PBE+D3(BJ) predicts that AgCd₂CCl in Imma (Ima2 ordering) (remark: doubtful: it includes the strain energy of another functional's geometry) has a formation enthalpy of 0.23 eV/atom. MACE-MPA-0 (machine-learned potential) gives MnCoB₂ in P2₁/m a formation enthalpy of -0.43 eV/atom. DFT (LDA) gives CSi₅ in Cmc2₁ a formation enthalpy of 0.30 eV/atom. DFT (LDA) gives SbMnSe₃ in C2/m (remark: doubtful: it includes the strain energy of another functional's geometry) a formation enthalpy of -0.18 eV/atom. PET-OMAD-S (machine-learned potential) predicts that BaSn₂PAs in P4mm has a formation enthalpy of -0.28 eV/atom. DFT-PBEsol gives Ta₃Hf₄ZrSi₈ in Pmm2 (remark: doubtful: it includes the strain energy of another functional's geometry) a formation enthalpy of -0.44 eV/atom. DFT (r2SCAN) gives VNiSi in F-43m (remark: doubtful: it includes the strain energy of another functional's geometry) a formation enthalpy of -0.37 eV/atom. MACE-MPA-0 (machine-learned potential) gives Ga₃Al₂Sb₃Bi₂ in R3m a formation enthalpy of -0.08 eV/atom. MACE-MPA-0 (machine-learned potential) predicts that Hf3NbO8 in Cmmm has a formation enthalpy of -3.37 eV/atom. DFT (LDA) predicts that MgZnSe₂ in P3m1 (remark: doubtful: it includes the strain energy of another functional's geometry) has a formation enthalpy of -0.93 eV/atom. DFT-PBE gives Cu3Au-type AuAg₃ a formation enthalpy of -0.04 eV/atom. DFT-PBEsol gives BaNdV2O5 in P4/mmm (remark: doubtful: the run may have ended in a false, metastable or unconverged electronic or spin state) a formation enthalpy of -2.76 eV/atom. AM05 gives ScV2N2Cl in P-6m2 a formation enthalpy of -1.26 eV/atom. DFT-PBEsol predicts that TiO2 in I4/m has a formation enthalpy of -3.12 eV/atom. Experimentally, TiO2 (phase not stated) has a formation enthalpy of -939.7 kJ/mol (298.15 K). DFT (LDA) predicts that PbZnS₂ in R-3m (remark: doubtful: it includes the strain energy of another functional's geometry) has a formation enthalpy of -0.57 eV/atom. DFT (LDA) predicts that HgZn₅Se₆ in Pm has a formation enthalpy of -0.49 eV/atom.